Calculations on a surface C atom (bonded to 3 H, and to C of the adsorbate; 0.4 Å above the adsorbate-free surface's top heavy atom) beside reacted HCOOH (turned into C2H5O2 (with CH3 from the slab, on Si)) on amorphous SiO2 with 2.1 OSiMe3 and 2.1 OH per nm² (coverage 0.69 per nm²) with r²SCAN+rVV10 (remark: one small patch, and a learned potential made the glass; the surface is metastable, as it has a lower form; other products may be lower) yield a bond length C-H of 1.09 Å and a bond length C-C (to the adsorbate) of 1.51 Å.